Computed values

[r²SCAN] K2BiS2 in P21/c: optical dielectric constant calculated with r2SCAN = 4.30
[r2SCAN+rVV10] (010) triclinic Li4GaAl3Te4Se4 surface in P1, against: water: IE (semilocal DFT) = 5.93 eV, CBM depth below vacuum (semi-local functional) = 3.46 eV
[r2SCAN+rVV10] monoclinic PbBi2CdMn4Al2O16 in Pm: K0 = 116 GPa
[r2SCAN+rVV10] monoclinic CuCo4Rh2Te12 in C2/m: cell volume per atom = 22.3 Å^3/atom